- monoclinic Al2BiRbO6 (#12): hybrid DFT (HSE06) theoretical Eg 4.00 eV
- monoclinic Cr2NiS4 (#12): hybrid DFT (HSE06) theoretical Eg 1.06 eV
- tetragonal MnLa2BaSe5 (#140): r²SCAN+rVV10 maximum local magnetic moment 4.09 μB, magnetisation μ0M 0.00 T, FM stabilisation energy against the most favourable competing order -24 meV per magnetic atom
- Na2CdSe2 (Ibam): hybrid DFT (HSE06) volume per atom 26.8 Å³ per atom
- trigonal Pd2YLu2 (#156): DFT (r2SCAN) crystallographic density Dx 9.08 g/cm3, cohesive energy 4.90 eV per atom, total DOS at the Fermi energy 0.428 per eV per atom
- BeSiP2 (I-42d): DFT-PBE heat of formation -0.40 eV per atom
- cubic ordered Sr0.5Ca1.5Sn (#224): DFT (r2SCAN) crystallographic density Dx 3.28 g/cm3, cohesive energy 3.16 eV per atom
- monoclinic GaFeLa2O6 (#14): r²SCAN+U volume per atom 12.1 Å³ per atom